Simulation summary

At the DFT-PBEsol level, monoclinic SnWO<sub>5</sub> [Cc, no. 9] (uniaxially strained by -2% along [010]) (remark: doubtful) shows a mean electron mass of 1.40 electron masses.

According to DFT (r2SCAN), tetragonal Sr<sub>2</sub>FeTeO<sub>6</sub> [I4/m, no. 87] has a net moment of 0.41 μB per atom.

According to PW91, a 2D sheet of ordered Ge<sub>0.5</sub>Sn<sub>0.5</sub>Se<sub>2</sub> has an ionization potential of 5.76 eV.

At the DFT-PBEsol level, trigonal Mg<sub>3</sub>Zn<sub>3</sub>S<sub>5</sub>Se [P3m1, no. 156] shows a hole mass (harmonic mean over directions) of 0.424 m_e.